Computed values

CsTlTaCl6 (P3m1)
functional: r2SCAN
ΘD (elastic): 133.0 K

Mg2SbPO6 (Cmcm)
functional: MACE-MPA-0 (machine-learned potential)
ΘD (elastic): 423.0 K

Y2ScIn3Se6 (C2/m)
functional: PBEsol
ΘD (elastic): 242.4 K

CaMgAu2 (P4/mmm)
functional: PBEsol
ΘD (elastic): 216.4 K

SrPtCuAl5 (Imm2)
functional: PBEsol
ΘD (elastic): 397.2 K

ZrTi5Pt4Ni2 (Pm)
functional: MACE-MPA-0 (machine-learned potential)
ΘD (elastic): 248.0 K

Fr4K2I3Cl3 (P-3m1)
functional: PET-MAD-S 1.6 (machine-learned potential)
ΘD (elastic): 105.5 K

In4GaPSb4 (Cm)
functional: PET-OMat-S+D3(BJ) (machine-learned potential)
ΘD (elastic): 209.5 K